Simulation summary

| crystal | case | method | remark | transition level above valence band of bixbyite In2O3 (+2/+1) [eV] |
|---|---|---|---|---|
| an O vacancy with added H near the interface of amorphous Al2O3 on bixbyite In2O3(001) | 5.2 Å into the amorphous Al2O3 from interface 1 | HISS | one site in one model; a metastable level in HSE06; the passivant doesn't stay bonded at the defect; includes a wider rearrangement of the stack; the same calculation in HSE06 missed its lab check | 1.67 |